Calculated properties

2H-SiGe, (11-20) surface plane, 7.9 Å film, hydrogen-capped by DFT (PBE) => surface energy relative to the bulk and H2 molecules 0.239 J/m²
CdI2 (cadmium diiodide), I-site S in a sheet, under +1% of biaxial strain in its plane, 7.14% S by DFT (PBEsol) => electron affinity 6.16 eV
PdNiGeSi in Pmc2_1, Ni-site Cu, 1 in 8 by SevenNet-0 (machine-learned potential) => substitution energy 0.81 eV
ZnIn2Te4 (zinc indium telluride) in C2 by r2SCAN meta-GGA => volume 34.3 Å³ per atom